ordered Hf0.75Ti0.25O2 [I-42m, #121] by HSE06 hybrid DFT → calculated band gap 5.24 eV
Al3Ga5C2O8 [P1, #1] by HSE06 hybrid DFT → calculated band gap 4.58 eV
WRu2In [P4/mmm, #123] by vdW-DF3-opt1 → calculated band gap 0.00 eV
CoRhAs2 [Pmn2_1, #31] by r2SCAN+rVV10 → calculated band gap 0.00 eV
LiIrS2 [P-3m1, #164] by HSE06 hybrid DFT → calculated band gap 2.18 eV
LiH [R3m], -4.5% biaxial strain in the (0001) plane by TPSSh → calculated band gap 4.33 eV
Zn2PtO4 [Cmmm] by HSE06 hybrid DFT → calculated band gap 3.06 eV
LaAgAuSi2 [F222, #22] by DFT (PBEsol) → calculated band gap 0.00 eV
N2SeS2O2 [C2/c, #15] by DD-RSH-CAM → calculated band gap 3.42 eV
CsPbGaCl6 [P312, #149] by HSE06 hybrid DFT → calculated band gap 4.58 eV
NiSi [P4/nmm], on the lattice of PdSi by r2SCAN meta-GGA → calculated band gap 0.00 eV [experiment: unstrained NiSi (Pnma): band gap 0 eV (metallic, no gap)]
AlPbO3 [P-31m, #162], uniaxial strain ε = +0.5% along [11-20] by HSE06 hybrid DFT → calculated band gap 1.42 eV
La4Ir4NiPd [C2/m] by r2SCAN meta-GGA → calculated band gap 0.00 eV
WNbGe2 [P-6m2, #187] by HSE06 hybrid DFT → calculated band gap 0.00 eV
GdRbO2 [R-3m] by HSE12s → calculated band gap 2.07 eV
Ba2Nb2Se2OF2 [I4/mmm, #139] by DFT (PBEsol) → calculated band gap 0.00 eV
tellurium disulfide [P-3m1, #164], biaxial ε_∥ = +1.5%, (0001) plane by SCAN (remark: doubtful: the gap is so narrow that the bands may be crossed or inverted) → calculated band gap 0.06 eV
W5Ag [Cmmm, #65], biaxial ε_∥ = -2%, (001) plane by HISS → calculated band gap 0.00 eV
Ta2NbIr [Fm-3m, #225] by GW (G0W0 from PBEsol) → calculated band gap 0.00 eV
HfZrS3Se [Pm, #6], uniaxial [001] strain of +2%, laterally clamped by HSE06+D3 → calculated band gap 1.65 eV
Y2ScInN4 [Cmmm, #65], uniaxial [010] strain of -3%, laterally clamped by RS-DDH → calculated band gap 1.51 eV
In2C3N6 [C2/m, #12], uniaxial strain ε = +3% along [100] by evGW0@PBEsol → calculated band gap 2.54 eV
SrHg3Ga [I4mm], on the lattice of SrZn3Ga by r2SCAN+D3(BJ) → calculated band gap 0.00 eV
CaMg2S3 [Immm, #71] by HSE06 hybrid DFT → calculated band gap 4.14 eV